compound  space group  case  method  remark  result  observed
orthorhombic ZrSnO₄  No. 65  Na interstitial (Naᵢ)  the study of a defect (r²SCAN, against HSE06's band edges)  -  energy of formation of the defect with the Fermi energy at the gap centre, in the growth limit that favours it 0.98 eV; midgap interstitial formation energy E_form relative to the elemental phase -0.59 eV  -
(11-20)-oriented rhombohedral Fe₅Co₂ surface  No. 166  -  BEEF-vdW, on RPBE's structures  -  BEEF-vdW oxygen adsorption energy E_ads -0.76 eV  -
antifluorite dimagnesium germanide  -  -  r²SCAN+rVV10  -  net magnetic moment μ 0.00 Bohr magnetons per atom  -
trigonal BaSr₂MgSi₂O₈  No. 164  -  HSE06 with spin-orbit coupling where it matters, over all directions  -  average electron effective mass 0.42 m₀  -
orthorhombic CaAg₅Al₇  No. 44  -  DFT (r2SCAN)  -  compression modulus 92 GPa  -
(111)-oriented monoclinic La₄SnO₈ surface  No. 12  -  r²SCAN+U+rVV10  -  surface energy γ 1.05 J/m²  -
orthorhombic K₂Zn₃S₄  No. 72  -  DFT (r2SCAN)  -  theoretical density 3.26 g/cm^3; E_compound − E_competing phases -4 meV per atom; cohesive energy 3.14 eV/atom  -
cubic RuGe₆₃  No. 215  -  DFT (r2SCAN)  -  compression modulus 72 GPa  -
monoclinic Pd₄Cu₃  No. 12  -  DFT (r2SCAN)  -  net magnetic moment μ 0.00 Bohr magnetons per atom  -
(01-15)-oriented α-quicksilver surface  -  -  r²SCAN+rVV10  -  workfunction 4.29 eV  Hg (solid, R-3m): work function 4.49 eV
defect chalcopyrite zinc gallium sulfide  No. 82  -  G0W0 with spin-orbit coupling  -  calculated band gap 3.95 eV  -
orthorhombic BiAlS₃  No. 40  -  r²SCAN+rVV10  -  theoretical density 4.30 g/cm^3; E_compound − E_competing phases 50 meV per atom; cohesive energy 3.91 eV/atom  -
MoN2  P-6m2  -  r²SCANh  -  net magnetic moment μ 0.00 Bohr magnetons per atom  -
Y5Sb3  P63/mcm  -  r²SCAN+rVV10  -  theoretical density 6.15 g/cm^3; E_compound − E_competing phases -25 meV per atom; cohesive energy 4.88 eV/atom; N(E_F) 0.61 per eV per atom  -
orthorhombic Ta₂NiRh₅  No. 55  -  DFT (r2SCAN)  -  mean E_vac for a set of vacancies 2.40 eV  -
(001)-oriented orthorhombic ThNi₅Si₃ surface  No. 62  NM calculation  DFT (r2SCAN)  -  workfunction 4.08 eV  -
AlGeO3  P-31m  neutral O vacancy, O-rich  DFT (r2SCAN)  -  defect formation enthalpy ΔH_f 4.80 eV  -
monoclinic Pb₁₅HfZr₁₆O₄₈  No. 8  -  DFT (r2SCAN)  with spin-orbit coupling  E_compound − E_competing phases 117 meV per atom  -
Ba2Zr3WF20  P1  -  DFT (r2SCAN)  -  ΔH_f -3.83 eV/atom  -
orthorhombic Ti₂GeSi₃  No. 20  Re in dilute solid solution  DFT (r2SCAN)  -  rhenium heat of solution -0.76 eV; rhenium solution energy E_sol at saturation 0.31 eV; Re solute misfit volume ΔV -5.6 Å3  -
Na3LiHf2S6  C2/m  Sb on Hf's site  r²SCAN, against HSE06's band edges  -  E_A − E_V 1.31 eV; ionization energy of the deepest defect level, measured from the nearer band edge 1.31 eV  -
orthorhombic SrSc₂S₄  No. 62  -  DFT (r2SCAN)  -  calculated band gap 1.72 eV  -
(010)-oriented orthorhombic NaAgGe surface  No. 62  -  DFT (r2SCAN)  on (010), next to Ag, Ge and Na  r2SCAN dissociative adsorption energy of H₂ (adjacent fragments) -0.08 eV  -
triclinic Y₁₅Ag₁₆SbSe₃₂  No. 1  -  hybrid DFT (HSE06)  -  ΔH_f -1.34 eV/atom  -
trigonal Sr₂Bi₂Se₅  No. 164  -  r²SCAN+rVV10  -  modulus of rigidity 23 GPa; Young's modulus 58 GPa  -
C40 vanadium disilicide  -  -  DFT (r2SCAN)  -  ΔH_f -0.46 eV/atom  formation enthalpy -122 kJ/mol (298 K, Knudsen effusion mass spectrometry)
Cd5Te4S  R3m  (11-20) surface  r²SCAN+rVV10  -  E_vac − E_CBM (semilocal DFT) 4.75 eV; ionisation potential from a semi-local functional 5.45 eV  -
tetragonal Ag₁₆AlB₁₅Se₃₂  No. 82  -  r²SCANh  -  volume per atom 19.3 A^3/atom  -
LiInSiSe4  I-4  -  r²SCAN+rVV10  -  modulus of rigidity 18 GPa; Young's modulus 45 GPa  -
tetragonal LiSbS  No. 129  -  hybrid DFT (HSE06)  -  calculated band gap 0.00 eV  -
Sr7Ag8Cr(AsO4)8  P1  -  hybrid DFT (HSE06)  -  calculated minimum direct energy gap 2.19 eV; theoretical density 5.20 g/cm^3; E_compound − E_competing phases 43 meV per atom  -
(010)-oriented orthorhombic La₂Pd₄Al₃ surface  No. 64  slab: large  RPBE  -  adsorption energy of OH calculated with the RPBE functional -1.99 eV  -